Simulation summary

DFT (r2SCAN) predicts that BNbO4 (I41/amd, #141) has a theoretical largest E_g near the Fermi energy of 3.266 eV and a theoretical gap between the highest occupied and lowest unoccupied levels of 3.266 eV.
HSE06@PBE gives a nanosheet of Li3AlGa2S6 (C2, #5) (thickness of 3 layers) a theoretical direct band gap of 3.175 eV.
DFT-PBE gives CdZnNbVO7 (P1, #1) a lattice parameter a of 5.364 angstrom, a b-axis lattice constant of 5.429 angstrom and a lattice parameter c of 5.907 angstrom.
DFT (r2SCAN) predicts that the TiNbB2 (010) surface (Amm2, #38) (d_slab = 8.2 Å) has an E_vac − E_F of 3.93 eV.
WC gives Au (remark: doubtful) a DOS within ~0.4 eV of E_F of 0.351 states/eV per atom.
r2SCAN+rVV10 gives the (11-20) surface of CuZnSTe (R3m) (7.6 Å film) (remark: doubtful: it includes the strain energy of another functional's geometry) an E_surf of 0.57 J/m^2.
PBE0@PBE predicts that the (110) surface of IrSbS (Pmn21) (12.1 Å film) has an electron affinity (EA) of 4.30 eV.
DFT (LDA) predicts that a neutral vacant Zr site in ZnZrO3 (R3c, #161) (40-atom supercell) has a total spin magnetic moment of the cell of 0.000 μ_B and a maximum atom-resolved spin moment of 0.000 μ_B.